First-principles data

| Crystal | Space group | Functional | Remark | Magnetic moment per atom [μB/atom] |
|---|---|---|---|---|
| Ca3Ti2O7 | Cmc21 | HSE06 | - | 0.00 |
| Tb2Rh2Ge | C2/c | r2SCAN | 4f moments left out | 0.00 |
| kesterite-type Cu2ZnSiTe4 | - | r2SCAN | - | 0.00 |
| alpha-Bi2O2(SeO3) | Aem2 | r2SCAN+rVV10 | - | 0.00 |
| Zr2CuSb3 | P-4m2 | PBEsol | - | 0.00 |
| Sc5Ge2Te2 | Cmce | PBEsol | - | 0.00 |
| manganese orthotellurate (Mn3TeO6) | R-3 | HSE06 | - | 0.00 |
| CuGa3As2Te2 | P-4m2 | r2SCAN+rVV10 | - | 0.00 |
| Sr2CaO3 | P-3m1 | r2SCAN | - | 0.00 |
| cubic hafnium oxide | Fm-3m | r2SCAN+rVV10 | - | 0.00 |
| Ba2Ga3Sn | Pmm2 | r2SCAN | - | 0.00 |
| Mg2Sn2AsP3 | C2 | r2SCANh | - | 0.00 |
| inverse spinel zinc orthostannate | P4122 | r2SCAN+rVV10 | - | 0.00 |
| Ag2ZnSiSe3S | Cm | HSE06 | - | 0.00 |
| WC-type tungsten mononitride | - | PBEsol | - | 0.00 |
| Rh3In | P63/mmc | r2SCAN | - | 0.00 |
| Zr5C3As2 | R-3m | r2SCAN | - | 0.00 |
| AgRhTe4 | P2/m | r2SCAN | - | 0.00 |
| HgAs2 | P63/mmc | r2SCAN | - | 0.00 |
| SrPt3As | P4mm | r2SCAN | - | 0.00 |
| LiTi3N4 | Cmmm | r2SCAN | - | 0.00 |
| Au2S | Pn-3m | r2SCAN | - | 0.00 |
| LaCu3 | Pnma | r2SCAN | - | 0.00 |
| strontium diazenide (SrN2) | I4/mmm | r2SCAN | - | 0.00 |
| NaSr2LaTi4O12 | P-42m | HSE06 | - | 0.00 |
| Na6FeO4 | Cmc21 | r2SCAN+U | the magnetic order is undecided | 0.36 |
| Ca2CdO3 | P-3m1 | r2SCAN | - | 0.00 |
| HfTa4Re5 | P4/mmm | r2SCAN | - | 0.00 |
| Ba3ZnTiWO9 | P63mc | r2SCANh | - | 0.00 |
| Na2Sr6Ir | Fm-3m | r2SCAN | the magnetic order is undecided | 0.04 |
| ZnBeTe2 | I-42d | r2SCANh | - | 0.00 |
| Dy5Ru2Bi | I4/mcm | r2SCAN | 4f moments left out | 0.00 |